| Compound | Space group | Case | Functional | Result |
|---|---|---|---|---|
| hexagonal diamond Si | P63/mmc | -3% biaxial strain in the (10-10) plane | PET-OMat-S (machine-learned potential) | energy relative to the unstrained cell 24.18 meV/atom; mean in-plane stress, positive in tension -6.359 GPa |
| ceria (CeO2) | Fm-3m | +0.75% biaxial strain in the (001) plane | MS2 | energy relative to the unstrained cell 1.547 meV/atom; mean in-plane stress, positive in tension 2.987 GPa |
| tetragonal HfSiC$_{2}$ | P-4m2 | (001) in-plane biaxial strain of -0.75% | DFT (r2SCAN) | energy relative to the unstrained cell 1.378 meV/atom; mean in-plane stress, positive in tension -2.226 GPa |
| rhombohedral NaNCO | R3m | (11-20) in-plane biaxial strain of -2% | DFT (r2SCAN) | energy relative to the unstrained cell 3.008 meV/atom; mean in-plane stress, positive in tension -1.574 GPa |
| Zn2STe | R3m | +0.75% biaxial strain in the (0001) plane | DFT-PBE | energy relative to the unstrained cell 1.074 meV/atom; mean in-plane stress, positive in tension 0.871 GPa |
| tetragonal Hf$_{2}$Ge | I4/mcm | (001) in-plane biaxial strain of +2.4% | DFT-PBEsol | energy relative to the unstrained cell 19.75 meV/atom; mean in-plane stress, positive in tension 6.708 GPa |
| rhombohedral GeC | R-3m | (0001) in-plane biaxial strain of +2.4% | GFN1-xTB (tight binding) | energy relative to the unstrained cell 14.69 meV/atom; mean in-plane stress, positive in tension 7.214 GPa |
| MgO | Fm-3m | +3.38% shear strain between [001] and [110] | PBE+D3(BJ) | energy relative to the unstrained cell 5.129 meV/atom; shear stress 5.112 GPa |
| Zn2SSe | P-4m2 | -1% biaxial strain in the (001) plane | r²SCAN+rVV10 | energy relative to the unstrained cell 1.450 meV/atom; mean in-plane stress, positive in tension -1.007 GPa |
| 2H-SiC | - | uniaxially strained by -1.2% along [0001] | revPBE | energy relative to the unstrained cell 2.523 meV/atom; uniaxial stress, positive in tension -6.246 GPa |
| LiNbO2 | P63/mmc | -0.75% biaxial strain in the (0001) plane | PET-MAD-S 1.6 (machine-learned potential) | energy relative to the unstrained cell 1.546 meV/atom; mean in-plane stress, positive in tension -3.502 GPa |
| zinc-blende GaSb | F-43m | (001) plane strained biaxially by +2%, remaining dimensions unchanged | PET-MAD-S 1.6 (machine-learned potential) | energy relative to the unstrained cell 7.601 meV/atom; mean in-plane stress, positive in tension 2.001 GPa |
| rock-salt CaS | Fm-3m | -0.8% biaxial strain in the (111) plane | PET-OMat-S (machine-learned potential) | energy relative to the unstrained cell 1.101 meV/atom; mean in-plane stress, positive in tension -0.946 GPa |
| zinc-blende GaAs | F-43m | (001) in-plane biaxial strain of +1.5% | PET-MAD-S 1.6+D3(BJ) (machine-learned potential) | energy relative to the unstrained cell 3.123 meV/atom; mean in-plane stress, positive in tension 1.496 GPa |
| zinc-blende CdTe | - | (001) in-plane biaxial strain of +3% | PET-OMAD-S (machine-learned potential) | energy relative to the unstrained cell 7.136 meV/atom; mean in-plane stress, positive in tension 1.050 GPa |
| hexagonal close-packed Mg | - | (0001) in-plane biaxial strain of +0.5% | SevenNet-l3i5 (machine-learned potential) | energy relative to the unstrained cell 0.172 meV/atom; mean in-plane stress, positive in tension 0.231 GPa |